We ran HSE06+D3 on C7H4BrNS [P21] (at 3 GPa) and found that its distance from bromine to the furthest atom in its first coordination sphere is 1.882 Å and its ΔV/V0 is -17.09 %.

When ScNi2InN [No. 123] is calculated with RPA@r²SCAN, the ΔHf is -0.38 eV/atom.

We ran rev-vdW-DF2 on Mo3VS7Te [No. 6] and found that its density of states N(E) averaged over approximately EF ± 0.4 eV is 0.400 states/eV per atom.

When AuScBrI3 [P1] is calculated with PET-OMat-S+D3(BJ) (machine-learned potential), the Voigt–Reuss–Hill shear modulus is 4.52 GPa, the Young's modulus E in the Hill approximation is 11.54 GPa and the Hill-averaged Poisson ratio is 0.278.

We ran HSE12 on Co4FePtNi12 [No. 2] (+1% [100] uniaxial strain) and found that its density of states N(E) averaged over approximately EF ± 0.4 eV is 0.179 states/eV per atom, its spin polarization near the Fermi level is 6.96 % and its maximum site-projected spin moment is 3.411 μB.

When TiGe [Cmmm] is calculated with PBEsol+DMFT, the long-time d-shell moment in the paramagnet (maximum over sites) is 0.120 μB, the largest unscreened (instantaneous) d-shell local moment is 1.603 μB and the ratio of the quasiparticle effective mass to the band mass is 1.170.

When MnCu4Zn5 [No. 123] is calculated with DFT-PBEsol, the unit cell dimension a is 2.666 Å, the c-axis length is 17.48 Å, the ρ_calc is 8.506 g/cm^3 and the average nearest-neighbor distance is 2.567 Å.

We ran DFT-r2SCAN on ErAuAg [No. 107] and found that its atomic volume is 20.7 Å³ per atom.

When MgCdHg2S4 [No. 25] is calculated with DFT-HSE06, the ΔHf is -0.68 eV/atom.

When Hf2IrSi2 [No. 12] (external pressure of 4 GPa) is calculated with DFT-r2SCAN, the density of states N(E) averaged over approximately EF ± 0.2 eV is 0.416 states/eV per atom.

We ran HSEsol on C7H8O2Te [No. 2] (+1.5% strain along the [010] axis, no transverse cell relaxation) (remark: doubtful: a control may not isolate what it is meant to, or may not be quite as described) and found that its theoretical direct band gap is 2.979 eV.

When MoNiAg2Al6 [Amm2] (-3% uniaxial strain along [100]) is calculated with DFT-HSE06, the theoretical energy band gap is 0.00 eV.